Ti6CSb2(101) (Fm-3m, cubic), 4.8 Å thick; HISS (remark: doubtful: it includes the strain energy of another functional's geometry); E_surf 1.48 J/m^2
Mg2Ga2Al3(001) (C2/m, monoclinic), 13.3 Å thick; DFT-PBEsol; E_surf 0.81 J/m^2
Sc2TiRu3Si3(010) (Amm2, orthorhombic), 11.6 Å thick; DFT-r2SCAN; E_surf 2.31 J/m^2
BaSn2Te3(11-20) (P-3m1, trigonal), 9.2 Å thick; DFT-r2SCAN (remark: doubtful: it includes the strain energy of another functional's geometry); E_surf 0.25 J/m^2
CaY2Au2CuIn3(110) (Amm2, orthorhombic), 5.4 Å thick; DFT-PBEsol; E_surf 1.21 J/m^2
WPd3 (I4/mmm), (100) surface, 3.8 Å film; DFT-HSE06 (remark: doubtful: it includes the strain energy of another functional's geometry); E_surf 1.90 J/m^2
Pb2SnS2Se (P-3m1), (10-10) surface, 10.9 Å film; HISS (remark: doubtful: it includes the strain energy of another functional's geometry); E_surf 0.25 J/m^2
Co4PdNi(11-20) (P-6m2, hexagonal), 6.3 Å thick; WC (remark: doubtful: it includes the strain energy of another functional's geometry); E_surf 2.82 J/m^2
MoAl (Fd-3m), (001) surface, 4.6 Å film; DFT-r2SCAN; E_surf 2.54 J/m^2
Ta4Mo3 (R-3m), (0001) surface, 13.1 Å film; HSE03 (remark: doubtful: it includes the strain energy of another functional's geometry); E_surf 3.06 J/m^2
Ti2MoGe2Si4 (C222), (001) surface, 6.5 Å film; HSEsol (remark: doubtful: it includes the strain energy of another functional's geometry); E_surf 2.42 J/m^2
Ag2MnCr2S6 (C2/m), (110) surface, 10.1 Å film; PBEsol+SOC (remark: doubtful: it includes the strain energy of another functional's geometry); E_surf 0.74 J/m^2